{"formula": "tetragonal RuCaBN", "sg": "P4/nmm", "case": "substitutional C impurity at the N site (CN), sublattice concentration 1/8", "xc": "hybrid DFT (HSE06)", "density of states within about 0.4 eV of the Fermi level [states/eV per atom]": 0.396}
{"formula": "V4Mo", "sg": "R-3m", "case": "(0001) surface, 8.7 Å film", "xc": "vdW-DF2", "density of states within about 0.2 eV of the Fermi level [states/eV per atom]": 1.434}
{"formula": "rhombohedral CoLa2Si", "sg": "R3m", "case": "(11-20) face, 8.1 Å thick", "xc": "DFT (r2SCAN)", "ionization energy [eV]": 2.9}
{"formula": "orthorhombic Cu4PdSr2Sb3", "sg": "C222", "case": "substitutional Bi impurity at the Sb site (BiSb) (4-fold site), sublattice concentration 1/9", "xc": "DFT (r2SCAN)", "density of states within about 0.4 eV of the Fermi level [states/eV per atom]": 0.275}